DFT results

Lu2Ni12P7 (P-6) by PBEsol+DMFT at 600 K with a fixed double counting => magnetic-ion contribution to the states at the poorer edge of the DMFT gap (0 if there is no gap or a wide band sets it) 0.0 %
MnReCl6 (R-3) by r2SCAN+U => atomic volume 23 A^3/atom
Fe3VO6 (Pna21) by r2SCAN+U+rVV10 (remark: the magnetic order is undecided) => highest magnetic moment on any atom 3.87 μB, saturation magnetization 0.33 T, E(lowest non-FM order) − E(FM) -197 meV per magnetic atom
AgCuF5 (C2/c) by HSE06 => calculated E_g 2.1 eV
Ba3WB2O9 (Cm) by r²SCAN => ρ 5.91 g/cm³, atomization energy per atom 6.37 eV/atom
HfZrO4 (hafnium zirconate) (Pc) by HSE06 => calculated direct gap E_g^dir 5.94 eV
NiTeO4 (I41md) by r2SCAN+U => maximum altermagnetic splitting ΔE_max 0.56 eV, mean altermagnetic spin-splitting energy ⟨ΔE⟩ 0.114 eV, energy gain of the most stable altermagnetic configuration over the lowest non-altermagnetic one 0.4 meV per magnetic atom
Ta2Ir7B (C2/m) by PBE => E_form -0.6 eV/atom